r2SCAN meta-GGA run on Na3Mn4O8 (C2/m) finished: formation energy = -2.02 eV/atom
r²SCAN+rVV10 run on IrSI (Pnma) finished: formation energy = -0.25 eV/atom
r2SCAN meta-GGA run on Y2Th5O13 (P1) finished: volume per atom = 15.0 Å^3/atom
HSE06 hybrid DFT run on K2Te5 (C2/m) finished: computed energy gap = 0.58 eV
r2SCAN meta-GGA run on ZrCo2CuB2 (Cmmm) finished: D_calc = 7.73 g/cc, decomposition energy (negative if stable) = 242 meV atom⁻¹, cohesive energy = 5.53 eV/atom, DOS(EF) = 0.51 per eV per atom
DFT (PBE) run on K2AgBi (Cmcm) finished: computed smallest direct gap = 0.94 eV
HSE06 hybrid DFT run on YCuMgSeS2 (Cmcm) finished: formation energy = -1.46 eV/atom
r2SCAN meta-GGA run on PbBiCuFe2S6 (Cm) finished: volume per atom = 21.7 Å^3/atom
DFT (PBE) run on ZnZrN2 (P21/c) finished: formation energy = -0.84 eV/atom
r²SCAN+U run on K2Mn2(SO4)3 (P212121) finished: formation energy = -1.97 eV/atom
r2SCAN meta-GGA run on Rb5Sc3Mo2S10 (C2/m) finished: maximum atomic magnetic moment μ_max = 1.96 Bohr magnetons, volume magnetization μ0M = 0.00 T, lowest energy among non-FM spin configurations, referenced to FM = -24 meV per magnetic atom
r2SCAN meta-GGA run on LiPdH3 (Pm-3m) finished: total magnetic moment per atom = 0.00 μ_B/atom
HSE06 hybrid DFT run on Cs4CdP2 (R-3m) finished: computed smallest direct gap = 1.62 eV
r²SCAN+rVV10 run on Mn3CrS4 (I222) finished: maximum atomic magnetic moment μ_max = 4.13 Bohr magnetons, volume magnetization μ0M = 0.00 T, lowest energy among non-FM spin configurations, referenced to FM = -194 meV per magnetic atom
r²SCAN+D4 run on (C4H6O2)(Br2) (P-1) finished: D_calc = 2.32 g/cc, decomposition energy (negative if stable) = 263 meV atom⁻¹
HSE06 hybrid DFT run on TlYTe2 (I4/mcm) finished: computed energy gap = 1.72 eV
r2SCAN meta-GGA run on Zr4RuRh (I422) finished: formation energy = -0.49 eV/atom
r2SCAN meta-GGA run on LiRu2Sn (Fm-3m) finished: formation energy = 0.06 eV/atom
r2SCAN meta-GGA run on Eu2ZnH4I2 (C2) finished: formation energy = -0.85 eV/atom
r²SCAN+D3 run on Ca(ClO4)2·4H2O (P-1) finished: volume per atom = 10.3 Å^3/atom
r²SCAN+rVV10 run on Cs2IrOCl5 (Cmcm) finished: maximum atomic magnetic moment μ_max = 0.79 Bohr magnetons, volume magnetization μ0M = 0.00 T, lowest energy among non-FM spin configurations, referenced to FM = -3 meV per magnetic atom
DFT (HSE06) run on Mn2OF3 (Imma) finished: HSE06 starting-point band gap for G0W0 = 1.37 eV
r2SCAN meta-GGA run on YMgPt2 (Fm-3m), (111) slab finished: E_vac − EF = 3.70 eV
DFT (PBE) run on MgNi (P4/mmm) finished: total magnetic moment per atom = 0.00 μ_B/atom
r2SCAN meta-GGA run on Zr6SnSb (Pm-3) finished: D_calc = 7.36 g/cc, decomposition energy (negative if stable) = 63 meV atom⁻¹, cohesive energy = 5.43 eV/atom, DOS(EF) = 1.27 per eV per atom
r²SCAN+rVV10 run on ordered TlBr0.5Cl0.5 (I41md) finished: volume per atom = 31.4 Å^3/atom
r²SCAN+U run on MnO (Amm2) finished: total magnetic moment per atom = 0.00 μ_B/atom
r²SCAN+rVV10 run on Rb2Ce2ZnTe5 (Cmcm) finished: D_calc = 5.01 g/cc, decomposition energy (negative if stable) = 18 meV atom⁻¹, cohesive energy = 3.88 eV/atom
r2SCAN meta-GGA run on CaYHfB6 (P6mm) finished: volume per atom = 11.3 Å^3/atom
r²SCAN+U run on LiV2O5 (P21/m) finished: D_calc = 3.55 g/cc, decomposition energy (negative if stable) = 44 meV atom⁻¹
HSE06 hybrid DFT run on MnCrSe2 (C2/m) finished: computed energy gap = 1.51 eV
r2SCAN meta-GGA run on LaIrTe (Pnma), nonmagnetic calculation finished: volume per atom = 24.8 Å^3/atom